Simulation summary

r2SCAN molecular dynamics run on BN (F-43m), recoil event initiated on the nitrogen sublattice, 32.6 eV PKA bonded to 4 B, 184-atom supercell, 0 K, recoil along [-0.08 -1 -0.75], 33° from the direction to a bonded neighbor, impact parameter 0.4 Å relative to the N atom 2.5 Å ahead, single trajectory finished: instantaneous KE of the primary recoil (t = 27.34 fs) = 1.06 eV, instantaneous KE of the primary recoil (t = 39.51 fs) = 0.34 eV, instantaneous KE of the primary recoil (t = 57.96 fs) = 1.08 eV, instantaneous KE of the primary recoil (t = 88.26 fs) = 0.20 eV, instantaneous KE of the primary recoil (t = 130.58 fs) = 0.13 eV
r2SCAN molecular dynamics run on GaN (P63mc), recoiling Ga atom, wurtzite structure, bonded to 4 N, 192-atom cell at 0 K, kicked about 3° off [10-10], 59° from pointing at a bonded neighbour, on a line that passes 0.6 Å from the N atom 3.7 Å ahead, one trajectory after a recoil of 51.4 eV finished: instantaneous KE of the primary recoil (t = 57.77 fs) = 3.83 eV, instantaneous KE of the primary recoil (t = 87.71 fs) = 0.19 eV, instantaneous KE of the primary recoil (t = 129.51 fs) = 0.39 eV, instantaneous KE of the primary recoil (t = 195.94 fs) = 0.81 eV, instantaneous KE of the primary recoil (t = 291.35 fs) = 0.36 eV, instantaneous KE of the primary recoil (t = 434.03 fs) = 0.19 eV
r2SCAN molecular dynamics run on WS₂, recoil event initiated on the tungsten sublattice, 2H, PKA with 6 S neighbours, 150 atoms, T = 0 K, r2SCAN+rVV10 lattice, direction [1 -0.71 -0.29 -0.73], 24° from the closest bond vector, passing 1.0 Å from the S atom 2.2 Å ahead, one run with E_PKA = 18.8 eV finished: instantaneous KE of the primary recoil (t = 10.43 fs) = 15.80 eV, instantaneous KE of the primary recoil (t = 13.19 fs) = 14.17 eV, instantaneous KE of the primary recoil (t = 19.23 fs) = 10.49 eV, instantaneous KE of the primary recoil (t = 29.25 fs) = 6.83 eV, instantaneous KE of the primary recoil (t = 41.56 fs) = 5.46 eV, instantaneous KE of the primary recoil (t = 62.91 fs) = 5.03 eV
r2SCAN molecular dynamics run on Si₂N₂O, recoil event initiated on the silicon sublattice, in sinoite (c < b < a), an atom bonded to 3 N and 1 O in a 200-atom cell at 0 K, recoiling along [-0.32 1 -0.84], 36° off-bond, 1.0 Å from the O atom 3.6 Å ahead, one 61.6 eV recoil event finished: instantaneous KE of the primary recoil (t = 36.97 fs) = 7.47 eV, instantaneous KE of the primary recoil (t = 54.35 fs) = 1.71 eV, instantaneous KE of the primary recoil (t = 81.57 fs) = 0.65 eV, instantaneous KE of the primary recoil (t = 122.37 fs) = 1.27 eV, instantaneous KE of the primary recoil (t = 183.96 fs) = 0.59 eV, instantaneous KE of the primary recoil (t = 275.04 fs) = 0.32 eV